1. 2H-AlN, Se on the N site (SeN), charge state -1: PBEsol (partly with r2SCAN force constants) + T-matrix (remark: not checked against measurements; the defect's scattering is probably a little low; a weak resonance can come from the cell's size) resonance frequency for phonon scattering 4.0 THz
2. 4H-SiC in P63mc, #186, Sb on the C site (SbC), 4H structure, h site of the C sublattice, charge-neutral, 1 unpaired spin: r2SCAN + T-matrix (remark: not checked against measurements; leaves out scattering by the defect's spin or reorientation) resonance frequency for phonon scattering 3.9 THz
3. zinc-blende BN, Ti on the B site (TiB), charge state +1: PBEsol (partly with r2SCAN force constants) + T-matrix (remark: not checked against measurements; the defect's scattering is probably a little low; a weak resonance can come from the cell's size; from a small supercell, whose images affect the defect strongly) resonance frequency for phonon scattering 6.5 THz
4. ZnInGaO4 in R3m, #160, Ta on the In site (TaIn), ordered structure, +2 charge state: r2SCAN + T-matrix (remark: not checked against measurements; the defect's scattering is probably a little low; a weak resonance can come from the cell's size; the real, disordered material conducts heat much less well) resonance frequency for phonon scattering 1.9 THz